Computed values

SiO2 on Si0.75Ge0.25(110) strained to Si, Si dangling bond (backed by three Si, a centre of the Pb family) with added O near the interface, 0.8 Å into the Si0.75Ge0.25 from interface 2 by HISS (remark: one site in one model; one charge is only metastable; a lower structure may be missing; the passivant also bonds to other atoms; the defect moves or rebonds away from this site; a nearby site is lower; a lower state of another sort isn't counted; the same calculation in HSE06 missed its lab check) => 0/-1 CTL relative to the Si$_{0.75}$Ge$_{0.25}$ VBM 1.76 eV
W on Si's site near the interface of pseudomorphic Si0.75Ge0.25 on Si(001), Si side of interface 1, 2.0 Å in, site bound to 4 Si by r2SCAN (remark: one site in one model) => 0/-1 CTL relative to the Si$_{0.75}$Ge$_{0.25}$ VBM 0.51 eV
O vacancy with added S near the interface of HfO2/SiO2 on Si0.75Ge0.25(001) strained to Si, 0.1 Å from SiO$_2$/Si$_{0.75}$Ge$_{0.25}$ interface 1 on the upper (001) face of Si$_{0.75}$Ge$_{0.25}$, within the amorphous SiO$_2$ by HSE06 (remark: one site in one model; one charge is only metastable; the defect moves or rebonds away from this site; includes a wider rearrangement of the stack; this method missed its lab check) => +2/+1 CTL relative to the Si$_{0.75}$Ge$_{0.25}$ VBM -0.08 eV, +2/0 CTL relative to the Si$_{0.75}$Ge$_{0.25}$ VBM -1.65 eV, +1/0 CTL relative to the Si$_{0.75}$Ge$_{0.25}$ VBM -3.22 eV